When neutral antisite W on the Cr sublattice (W<sub>Cr</sub>) in WCr<sub>4</sub>Al (F-43m, No. 216) (24-site supercell, all Δμ = 0 relative to the elemental phases) is calculated with r²SCAN, the defect formation enthalpy ΔH<sub>f</sub> is 0.6 eV.

We ran r²SCAN on a neutral Nb vacancy defect (Vac<sub>Nb</sub>) (3-fold site) in Nb<sub>6</sub>CP<sub>2</sub> (C2/m, No. 12) (27-site supercell, all Δμ = 0 relative to the elemental phases) and found that its defect formation enthalpy ΔH<sub>f</sub> is 3.1 eV.

When a neutral Cr vacancy defect (Vac<sub>Cr</sub>) in Mo<sub>4</sub>Cr<sub>3</sub> (P6/mmm, No. 191) (28-atom cell, Cr-rich growth conditions) is calculated with r²SCAN+rVV10, the defect formation enthalpy ΔH<sub>f</sub> is 2.5 eV.

We ran MACE-MPA-0 (machine-learned potential) on a neutral As vacancy defect (Vac<sub>As</sub>) in K<sub>2</sub>LiAs (Cmcm, No. 63) (32-site supercell, all Δμ = 0 relative to the elemental phases) and found that its defect formation enthalpy ΔH<sub>f</sub> is 2.6 eV.

We ran LDA on neutral antisite Sn on the Te sublattice (Sn<sub>Te</sub>) (next to 2 Ba and 4 Sn) in BaSn<sub>2</sub>Te<sub>3</sub> (Pmc2<sub>1</sub>, No. 26) (24-site supercell, all Δμ = 0 relative to the elemental phases) (remark: doubtful: it includes the strain energy of another functional's geometry) and found that its defect formation enthalpy ΔH<sub>f</sub> is 2.0 eV.

When a neutral H interstitial in Zn3Se2Te (C222) (24-atom cell, from the pure elements) is calculated with AM05 (remark: doubtful: it includes the strain energy of another functional's geometry), the defect formation enthalpy ΔH<sub>f</sub> is 2.0 eV.

When a neutral Ta vacancy defect (Vac<sub>Ta</sub>) (site 3 of 3) in ordered TaAs<sub>0.4</sub>P<sub>0.6</sub> (P-6m2, No. 187) (30-site supercell, all Δμ = 0 relative to the elemental phases) is calculated with HSE06 (remark: doubtful: it includes the strain energy of another functional's geometry), the defect formation enthalpy ΔH<sub>f</sub> is 5.1 eV.

When neutral antisite Al on the In sublattice (Al<sub>In</sub>) (site 2 of 3) in In<sub>3</sub>Ga<sub>4</sub>AlSb<sub>8</sub> (Cm, No. 8) (48-site supercell, all Δμ = 0 relative to the elemental phases) is calculated with PBEsol, the defect formation enthalpy ΔH<sub>f</sub> is -0.2 eV.

When a neutral interstitial Cu atom (Cu<sub>i</sub>) in Cd<sub>3</sub>Zn<sub>5</sub>S<sub>5</sub>Se<sub>3</sub> (Cm, No. 8) (32-site supercell, all Δμ = 0 relative to the elemental phases) is calculated with r²SCAN, the defect formation enthalpy ΔH<sub>f</sub> is 2.6 eV.

When a neutral interstitial Li atom (Li<sub>i</sub>) in ordered ScAs<sub>0.5</sub>Sb<sub>0.5</sub> (P6<sub>3</sub>/mmc, No. 194) (32-site supercell, all Δμ = 0 relative to the elemental phases) is calculated with rMS-RPBEl (remark: doubtful: it includes the strain energy of another functional's geometry), the defect formation enthalpy ΔH<sub>f</sub> is -0.1 eV.

When neutral interstitial In (In<sub>i</sub>) in BaZnIn (C2/m, No. 12) (24-site supercell, all Δμ = 0 relative to the elemental phases) is calculated with optB88-vdW (remark: doubtful: it includes the strain energy of another functional's geometry), the defect formation enthalpy ΔH<sub>f</sub> is 0.4 eV.

When a neutral Cl vacancy defect (Vac<sub>Cl</sub>) in KICl<sub>2</sub> (potassium dichloroiodate) (C2/c, No. 15) (32-site supercell, all Δμ = 0 relative to the elemental phases) is calculated with PBEsol, the defect formation enthalpy ΔH<sub>f</sub> is 1.8 eV.

When a neutral interstitial O atom (O<sub>i</sub>) in BeH<sub>2</sub> (beryllium hydride) (I-42d, No. 122) (48-site supercell, all Δμ = 0 relative to the elemental phases) is calculated with r²SCAN, the defect formation enthalpy ΔH<sub>f</sub> is -4.1 eV.

When a neutral S interstitial in NaAuS2O8 (P21/c) (48-atom cell, from the pure elements) is calculated with HSE06, the defect formation enthalpy ΔH<sub>f</sub> is 2.0 eV.

We ran vdW-DF-C09 on neutral antisite Zr on the Pd sublattice (Zr<sub>Pd</sub>) in ZrPd<sub>2</sub> (I4/mmm, No. 139) (27-atom cell, Zr-rich growth conditions) (remark: doubtful: it includes the strain energy of another functional's geometry) and found that its defect formation enthalpy ΔH<sub>f</sub> is 0.2 eV.

We ran PBEsol on neutral antisite Ni on the La sublattice (Ni<sub>La</sub>) (7-fold site) in La<sub>4</sub>Ni<sub>3</sub>Pb<sub>4</sub> (R3, No. 146) (33-site supercell, all Δμ = 0 relative to the elemental phases) and found that its defect formation enthalpy ΔH<sub>f</sub> is 0.8 eV.